Computed values

Si4GeC3 (space group P-43m) by revTPSS (remark: doubtful: it includes the strain energy of another functional's geometry) -> energy of mixing from SiC and SiGe in the F-43m structure 410.4 meV/atom